Computed values

BEEF-vdW predicts that the point defect Se(S) (site 2 of 3) in HfSnS3Te in No. 156 (1 out of 12) (remark: doubtful) has a density of states within about 0.4 eV of the Fermi level of 0.330 states/eV per atom.
PBEsol gives the point defect V(N)^{×} (site 2 of 4) in TaNb2N3 in No. 44 (24 atoms per supercell, pure elements as reference) a defect formation energy of 4.96 eV.